Computed values

According to RPBE on rescaled r2SCAN geometries, the V_N–S complex in NTa in P-62m, No. 189 (remark: not checked against measurements; the small cell strains the interstitial, raising its energy) has a log₁₀ c_v for 50% S trapping at 100 °C (c_v in vacancies per host atom) of -48.4, a log₁₀ c_v for 50% S trapping at 400 °C (c_v in vacancies per host atom) of -26.6 and a log₁₀ c_v for 50% S trapping at 800 °C (c_v in vacancies per host atom) of -16.5.